Calculated properties

Calculations on K (space group No. 166) with r²SCAN (remark: doubtful: it includes the strain energy of another functional's geometry) yield an energy relative to bcc of -2.42 meV/atom.

With PET-OMat-S (machine-learned potential), we obtain for hcp Ta (space group No. 194) an energy relative to bcc of 269.6 meV/atom.

With MEAM (force field), we obtain for Zr (space group No. 225) an energy relative to bcc of 35.71 meV/atom.

Calculations on Fe (space group No. 229) (Fmmm input geometry) with GGA-PBE (remark: doubtful: it includes the strain energy of another functional's geometry) yield an energy relative to bcc of -3.22 meV/atom.

Calculations on Be (space group P42/mnm) with GGA-PBEsol (remark: doubtful: it includes the strain energy of another functional's geometry) yield an energy relative to bcc of -46.98 meV/atom.

Calculations on Mo (space group No. 191) with GGA-PBE (remark: doubtful: it includes the strain energy of another functional's geometry) yield an energy relative to bcc of 409.2 meV/atom.

With PET-OMAD-S (machine-learned potential), we obtain for hcp La (space group P63/mmc) (started as hcp) (remark: doubtful: it relaxed to a cell whose proportions differ from the given one's by over 8%) an energy relative to bcc of -59.93 meV/atom.

Calculations on Nb (space group Fm-3m) with DFT-LDA (remark: doubtful: it includes the strain energy of another functional's geometry) yield an energy relative to bcc of 365.3 meV/atom.

With PET-OMAD-S (machine-learned potential), we obtain for hexagonal close-packed Ba an energy relative to bcc of -0.65 meV/atom.

Calculations on Cu (space group No. 139) with GFN1-xTB (tight binding) yield an energy relative to bcc of -4.11 meV/atom.

Calculations on beta-Co (initially FCC) with MEAM (force field) yield an energy relative to bcc of -43.68 meV/atom.

With r²SCAN, we obtain for ω-Ti (remark: doubtful: it includes the strain energy of another functional's geometry) an energy relative to bcc of -157.0 meV/atom.

With optB88-vdW, we obtain for hcp In (space group No. 194) (remark: doubtful: it includes the strain energy of another functional's geometry) an energy relative to bcc of -5.12 meV/atom.

Calculations on hcp Ni with GGA-PBE (remark: doubtful: it includes the strain energy of another functional's geometry) yield an energy relative to bcc of -73.65 meV/atom.

Calculations on face-centered cubic Na with EAM (force field) yield an energy relative to bcc of -3.23 meV/atom.

Calculations on Cs (space group Fm-3m) with MACE-MPA-0 (machine-learned potential) yield an energy relative to bcc of 0.07 meV/atom.